bare Ir(111), Cl atom (bonded to Si) of intact adsorbed SiCl2, coverage 0.98 per nm² | PBEsol ΔSCF on r2SCAN+rVV10 geometries (remark: not checked against measurements; at best metastable, as a reacted form is lower) | core-level Cl 2p3/2 binding-energy shift (relative to Cl bonded to Si in gaseous SiCl2, after adding the adsorbate-free surface's work function) -1.63 eV
(101)-oriented α-cristobalite SiO2 with 4.9 × 10¹⁴ surface NH2 groups/cm², Cl atom (bonded to Hf; one of 4 alike) of intact adsorbed HfCl4, coverage 0.61 per nm² | HSE06 ΔSCF on r2SCAN+rVV10 geometries (remark: not checked against measurements; one of several forms of this termination; the surface is metastable, as it has a lower form) | core-level Cl 2p3/2 binding-energy shift (relative to Cl bonded to Hf in gaseous HfCl4) -3.10 eV
clean W(110), Cl atom (in Cl4W; bonded to W, and to 2 W of the surface) of reacted WCl6 (split into Cl4W (on W) and 2 × Cl (on W)), coverage 0.88 per nm² | RPBE ΔSCF on r2SCAN+rVV10 geometries (remark: not checked against measurements; other products may be lower) | core-level Cl 2p3/2 binding-energy shift (relative to Cl bonded to W in gaseous WCl6, after adding the adsorbate-free surface's work function) -1.44 eV
pristine monoclinic HfO2(001), Cl atom (bonded to Si; Cl-Si 2.03 Å; one of 2 alike) of intact adsorbed Si2Cl6, coverage 0.95 per nm² | PBEsol ΔSCF on r2SCAN+rVV10 geometries (remark: not checked against measurements; the surface is metastable, as it has a lower form; at best metastable, as a reacted form is lower) | core-level Cl 2p3/2 binding-energy shift (relative to Cl bonded to Si in gaseous Si2Cl6) -1.54 eV
wurtzite ZnO(10-10) bearing 11.9 F per nm² after fluorination, Cl atom (bonded to 2 Zn of the surface) of reacted BCl3 (split into BCl2 (on O) and Cl (on Zn)), coverage 0.75 per nm² | PBEsol ΔSCF on r2SCAN+rVV10 geometries (remark: not checked against measurements; the surface is metastable, as it has a lower form; other products may be lower) | core-level Cl 2p3/2 binding-energy shift (relative to Cl bonded to B in gaseous BCl3) -1.23 eV
pristine monoclinic ZrO2(001), Cl atom (in ClMoO2; bonded to Mo) of reacted MoO2Cl2 (split into ClMoO2 (on O and Zr) and Cl (on Zr)), coverage 0.93 per nm² | PBEsol ΔSCF on r2SCAN+rVV10 geometries (remark: not checked against measurements; the surface is metastable, as it has a lower form; other products may be lower) | core-level Cl 2p3/2 binding-energy shift (relative to Cl bonded to Mo in gaseous MoO2Cl2) -1.76 eV